Calculated properties

Within r2SCAN molecular dynamics, the recoil ejection of InF from the surface of fluorinated bixbyite In2O3(111), with 10.1 F per nm² (In at z_top − 1.32 Å (z_top = highest atom), InF kicked as one unit along the outward normal with its shared ligands, bonded to the surface via 2 In-O, 3 In-F and 1 F-In, A = 1.78 nm², T = 0 K) (remark: not checked against measurements) is found to have an outward E_kin of InF4 after escape (estimate for 12.42 eV recoil) of 0.57 eV, an outward E_kin of InF4 after escape (estimate for 13.1 eV recoil) of 0.98 eV and an outward E_kin of InF4 after escape (estimate for 13.82 eV recoil) of 0.31 eV.